DFT results

At the r²SCAN level, AlAsCdSe (Pmn2₁) shows a heat of formation of -0.7 eV/atom.